First-principles data

Calculations on SrPt2Zn3 (P6/mmm, hexagonal) with phonons alone in PBEsol, at 300 K yield an electronic mean free path ℓ at T = 300 K of 10.5 nm.

With r2SCAN meta-GGA, we obtain for NaYBr4 (P2/c, monoclinic) a formation energy per atom of -2.03 eV atom⁻¹.